First-principles data

| Formula | Symmetry | System | Functional | Result |
|---|---|---|---|---|
| Sc2Fe3Al | R-3m | (0001) surface | r²SCAN | work function 3.43 eV |
| Bi2O2Se | I4/mmm | - | r2SCAN for the defects, against the other code's G0W0 band edges | p-type doping limit above G0W0's valence-band top 0.52 eV; n-type doping limit below G0W0's conduction-band bottom -0.69 eV |
| Sc3IrO | Cmcm | - | r²SCAN | formation energy -1.78 eV/atom |
| BiMgO3 | P21/c | - | r²SCAN | shear modulus 65 GPa; Young's modulus 168 GPa |
| Al6C3N2 | R-3m | - | HSE | theoretical least direct gap 1.24 eV |
| KLi2P (101) surface | Pmmn | - | r²SCAN | surface energy 0.45 J/m2 |
| ordered ZnSe0.75S0.25 | P-43m | - | r²SCAN | bulk modulus 68 GPa |
| AlV3O9 | C2/c | - | DD-r2SCANH | excess of the least direct gap over the band gap by DD-r2SCANH 0.00 eV |
| MgRhSb (100) surface | F-43m | - | r²SCAN | surface energy 1.21 J/m2 |
| Th4GeAs3 | Cmmm | - | r2SCAN+rVV10 | volume 27.2 Å³/atom |
| SrAlGe | P-6m2 | - | r²SCAN | volume 25.4 Å³/atom |
| Nb2Sb4O11 | P-1 | - | G0W0 with spin-orbit coupling | theoretical band gap 4.07 eV |